Computed values

Calculations on As_{Se} in Zn4SeS3 in P-43m (chemically ordered alloy) with DFT-HSE06 yield a distance from the As atom to its nearest neighbour, S (charge +1) of 2.37 Å, a displacement of the As atom from the lattice site (charge +1) of 0.70 Å, a distance from the As atom to its nearest neighbour, Zn (charge 0) of 2.39 Å and a displacement of the As atom from the lattice site (charge 0) of 0.06 Å.